Calculations on Mg4Mn5(AsO4)6 [Pc] with r2SCAN+U yield a formation energy of -2.04 eV/atom.